First-principles data

According to HSE, a C-for-O substitution in t-HfO2 (using elemental reference phases for the atomic chemical potentials) (remark: not checked against measurements) has a formation energy (charge -2, Fermi level at VBM) of 14.99 eV.
At the r²SCAN with HSE06 band edges level, a Na interstitial defect in alpha-GaN (dopant-favourable growth limit, μ_Na − μ_Na(elemental) = -0.15 eV) (remark: a lower state may be missing; not checked against measurements) shows a formation energy (charge +1, Fermi level at VBM) of 1.39 eV and a formation energy with the Fermi level at midgap of 3.00 eV.